Simulation summary

r2SCAN+rVV10 run on Hg1 I3 Li1 in Cmc21 finished: lowest zone-centre optical mode frequency = 18 cm^-1, highest zone-centre vibrational frequency including the LO shift = 235 cm^-1
r2SCAN+rVV10 run on ordered Mg0.125Zn0.875O in P3m1 finished: lowest zone-centre optical mode frequency = 87 cm^-1, highest zone-centre vibrational frequency including the LO shift = 611 cm^-1
r2SCAN+U run on MnAsO4 in P21/c finished: lowest zone-centre optical mode frequency = 57 cm^-1
r2SCAN run on K4 Mn1 O4 in P-1 finished: lowest zone-centre optical mode frequency = 68 cm^-1
r2SCAN+rVV10 run on Ca3 Mg4 O24 Si8 Sr1 in P2 finished: lowest zone-centre optical mode frequency = 88 cm^-1, highest zone-centre vibrational frequency including the LO shift = 1156 cm^-1
r2SCAN run on Li2 Mn1 Se4 Sn1 in Pc finished: lowest zone-centre optical mode frequency = 44 cm^-1
r2SCAN+rVV10 run on Sb1 Sc1 Se3 in R3m finished: lowest zone-centre optical mode frequency = 54 cm^-1, highest zone-centre vibrational frequency including the LO shift = 286 cm^-1, average polar-mode frequency ⟨ω⟩ = 77 cm^-1
r2SCAN run on Mn5 O8 in C2/m finished: lowest zone-centre optical mode frequency = 175 cm^-1
r2SCAN run on O1 Rb3 in P63/mcm finished: lowest zone-centre optical mode frequency = 15 cm^-1, ω_max(Γ) without LO-TO splitting = 321 cm^-1